First-principles data

compound & case & theory & remark & Se 3d XPS chemical shift relative to the defect-free host [eV] \\
\hline
2H-WSe₂ & Nb dopant on a W site, 2H polytype, at the measured lattice, charge -1, atom: Se with 2 W at 2.53 Å and 1 Nb at 2.56 Å, 2.6 Å from the defect & HSE06 ΔSCF on r2SCAN geometries & such values missed their lab check, which had only other elements & -0.66 \\